Calculated properties

[optB88-vdW//rev-vdW-DF2] surface reaction N2H4(ads) → NH2NH(ads) + H(ads) on Ir(111) precovered with 1.9 ethylcyclopentadienyl groups per nm², 1.61 nm² cell (remark: the same calculation in rev-vdW-DF2 missed its lab check on clean surfaces' barriers): activation barrier relative to the adsorbed reactant = 0.84 eV, reverse activation energy relative to the separately adsorbed products = 0.84 eV
[rev-vdW-DF2] reaction CHC* → CH* + C* on Al/Cu-terminated θ-CuAl2(101) (remark: this method missed its lab check; the saddle has no imaginary mode on a rigid slab; the surface itself rearranges): activation barrier relative to the adsorbed reactant = 1.20 eV
[RPBE//rev-vdW-DF2] reaction NiCp2* → Ni(Cp)* + (Cp)* on Ni/Si-terminated NiSi(111) precovered with 7.8 Ni per nm², 1.54 nm² cell (remark: an adsorbate's ring lies on the surface, and has nearly left its metal; the top lies below the separated reactants or products): activation barrier relative to the adsorbed reactant = -0.01 eV
[rev-vdW-DF2] AlHCl2(ads) → AlCl2(ads) + H(ads) on Al-terminated NiAl(100) (remark: this method missed its lab check): activation barrier relative to the adsorbed reactant = 0.40 eV, apparent activation energy relative to the gas-phase reactant = -2.19 eV
[r2SCAN+rVV10//rev-vdW-DF2] reaction MoO2(acac)2* → MoO2(CH3C(O)CHC(CH2)O)(acac)* + H* on Mo(321) precovered with 7.8 O per nm², 1.67 nm² cell, acac: acetylacetonate (remark: the same calculation in rev-vdW-DF2 missed its lab check on clean surfaces' barriers): activation barrier relative to the adsorbed reactant = 0.49 eV, apparent activation energy relative to the gas-phase reactant = -3.85 eV
[r2SCAN+rVV10//rev-vdW-DF2] dissociation of adsorbed C2H2 into adsorbed CHC and H on Si/Ti-terminated C54 TiSi2(131) (a < b < c setting) (remark: the same calculation in rev-vdW-DF2 missed its lab check): activation barrier relative to the adsorbed reactant = 1.48 eV, apparent activation energy relative to the gas-phase reactant = -1.62 eV
[optB88-vdW//rev-vdW-DF2] the reaction SiCl4* → SiCl3* + Cl* on Si-terminated IrSi(011) (axes b < a < c) precovered with 10.2 P per nm², 1.57 nm² cell (remark: the same calculation in rev-vdW-DF2 missed its lab check on clean surfaces' barriers; DFT didn't follow the whole path): activation barrier relative to the adsorbed reactant = 0.68 eV, apparent activation energy relative to the gas-phase reactant = 0.22 eV
[optB88-vdW//rev-vdW-DF2] CHCCHCHC* dissociating to CCHCHCC* + H* on Al/Cu-terminated η2-CuAl(001) (b < c < a) (remark: the same calculation in rev-vdW-DF2 missed its lab check): activation barrier relative to the adsorbed reactant = 1.23 eV
[r2SCAN+rVV10//rev-vdW-DF2] reaction HI* → H* + I* on Rh(111) precovered with 1.9 (MeCp) per nm², 1.57 nm² cell (remark: the same calculation in rev-vdW-DF2 missed its lab check on clean surfaces' barriers; a bond is so stretched that an adsorbate may be little more than its pieces; includes a transfer of charge that depends on the cell, and is probably overstated; the saddle is mainly another motion than the bond's breaking; the slab's lower magnetic state isn't used): activation barrier relative to the adsorbed reactant = 0.10 eV
[RPBE//rev-vdW-DF2] CH3CH(CH3)OH* → CH3C(CH3)OH* + H* on Ru(0001) at a DMBD precoverage of 1.3 nm⁻², 1.59 nm² cell, dmbd: 2,3-dimethylbutadiene (remark: the reactant is unbound in this method, so this means little): activation barrier relative to the adsorbed reactant = 1.17 eV
[optB88-vdW//rev-vdW-DF2] reaction AlH(EtCp)* → AlH* + (EtCp)* on Al/Ru-terminated RuAl(110) (remark: the same calculation in rev-vdW-DF2 missed its lab check; an adsorbate's ring lies on the surface, and has nearly left its metal): activation barrier relative to the adsorbed reactant = 0.56 eV
[rev-vdW-DF2] reaction SiH2Cl2* → SiHCl2* + H* on Si-terminated Mo3Si(110) precovered with 3.7 PF3 per nm², 1.35 nm² cell (remark: this method missed its lab check on clean surfaces' barriers; the layer rearranges into a higher form than its reference, and a lower one may exist; an adsorbed state may be short-lived): activation barrier relative to the adsorbed reactant = 0.12 eV
[rev-vdW-DF2] CO2* → CO* + O* step on Al-terminated D0₂₃-ZrAl3(110) (remark: this method missed its lab check): activation barrier relative to the adsorbed reactant = 0.18 eV, apparent activation energy relative to the gas-phase reactant = -0.84 eV
[r2SCAN+rVV10//rev-vdW-DF2] reaction SiH3Cl* → SiH3* + Cl* on Si-terminated NiSi2(111) precovered with 1.7 PF3 per nm², 1.15 nm² cell (remark: the same calculation in rev-vdW-DF2 missed its lab check on clean surfaces' barriers; only an estimate, as no saddle converged): activation barrier relative to the adsorbed reactant = 0.44 eV, change in apparent activation energy relative to the clean surface, both measured from the gas phase = -0.17 eV
[rev-vdW-DF2] reaction Al(EtCp)* → Al* + (EtCp)* on Al-terminated Ni2Al3(10-11) (remark: this method missed its lab check; DFT didn't follow the whole path): activation barrier relative to the adsorbed reactant = 0.61 eV, apparent activation energy relative to the gas-phase reactant = -1.27 eV
[RPBE//rev-vdW-DF2] the reaction AlCpI2* → AlCpI* + I* on Al/Rh-terminated RhAl(110) (remark: an adsorbate's ring lies on the surface, and has nearly left its metal): activation barrier relative to the adsorbed reactant = 0.14 eV